An O atom (bonded to 2 In and 1 Zn; 3.81 Å from the defect) at an O vacancy (charge 0; the missing O was bonded to 2 In, 1 Ga and 1 Zn; nearest metals Ga at 2.0 Å, Zn at 2.5 Å, In at 2.6 Å, In at 2.9 Å and Zn at 3.3 Å) in InGaZnO$_{4}$ in a low-density amorphous state at 4.75 g/cm³ was studied in r2SCAN (remark: not checked against measurements; a learned potential made the glass; with the core hole its sign may differ), where its initial-state oxygen 1s core-electron binding energy minus its mean value in the film without defects equals 0.00 eV and its initial-state contribution to the O 1s binding energy shift, referenced to the same atom with no defect present equals 0.14 eV.